When YWO4Br (P-1, triclinic) is calculated with DFT (r2SCAN), the elastic constant (C45) is 1.6 GPa, the elastic constant (C46) is 2.2 GPa and the elastic constant (C56) is 3.5 GPa.

When L21 Co2TaGa is calculated with DFT (r2SCAN), the elastic constant (C11) is 311 GPa, the elastic constant (C12) is 173 GPa and the elastic constant (C44) is 143 GPa.

We ran r2SCAN+rVV10 on Rb2MnSiS4 (Fddd, orthorhombic) and found that its elastic constant (C44) is 7.9 GPa, its elastic constant (C55) is 8.1 GPa and its elastic constant (C66) is 10.9 GPa.

We ran DFT (r2SCAN) on CaLaCo4B4 (P4/mmm, tetragonal) and found that its elastic constant (C11) is 302 GPa, its elastic constant (C12) is 74.5 GPa, its elastic constant (C13) is 59.7 GPa, its elastic constant (C33) is 172 GPa, its elastic constant (C44) is 62.3 GPa and its elastic constant (C66) is 139 GPa.

We ran DFT (r2SCAN) on Y2AgAu3Ga4 (P-4m2, tetragonal) and found that its elastic constant (C11) is 142 GPa, its elastic constant (C12) is 76.9 GPa, its elastic constant (C13) is 98.1 GPa, its elastic constant (C33) is 144 GPa, its elastic constant (C44) is 36.7 GPa and its elastic constant (C66) is 30.7 GPa.

We ran DFT (r2SCAN) on MnZr2S4 (Cm, monoclinic) and found that its elastic constant (C46) is -9.8 GPa.

When Hf4Ru3Cu (Pmmm, orthorhombic) is calculated with DFT (r2SCAN), the elastic constant (C11) is 345 GPa, the elastic constant (C12) is 121 GPa, the elastic constant (C13) is 117 GPa, the elastic constant (C22) is 299 GPa, the elastic constant (C23) is 133 GPa and the elastic constant (C33) is 304 GPa.

When Rh2SbTe (P-6m2, hexagonal) is calculated with DFT (r2SCAN), the elastic constant (C11) is 204 GPa, the elastic constant (C12) is 127 GPa, the elastic constant (C13) is 100 GPa, the elastic constant (C33) is 233 GPa and the elastic constant (C44) is 58.3 GPa.

When Y3Ru2Zn9 (Immm, orthorhombic) is calculated with DFT (r2SCAN), the elastic constant (C44) is 18.2 GPa, the elastic constant (C55) is 50.9 GPa and the elastic constant (C66) is 58.2 GPa.

When Ba2CaPd3Bi4 (P-4m2, tetragonal) is calculated with r2SCAN+rVV10, the elastic constant (C11) is 80.3 GPa, the elastic constant (C12) is 44.8 GPa, the elastic constant (C13) is 48.8 GPa, the elastic constant (C33) is 79.4 GPa, the elastic constant (C44) is 24.0 GPa and the elastic constant (C66) is 23.1 GPa.

When YPd2Zn9 (I4_1/amd, tetragonal) is calculated with DFT (r2SCAN), the elastic constant (C11) is 138 GPa, the elastic constant (C12) is 116 GPa, the elastic constant (C13) is 69.0 GPa, the elastic constant (C33) is 203 GPa, the elastic constant (C44) is 32.9 GPa and the elastic constant (C66) is 26.9 GPa.

When V6CrPt (Amm2) is calculated with DFT (r2SCAN), the elastic constant (C11) is 285 GPa, the elastic constant (C12) is 120 GPa, the elastic constant (C13) is 126 GPa, the elastic constant (C22) is 272 GPa, the elastic constant (C23) is 140 GPa and the elastic constant (C33) is 279 GPa.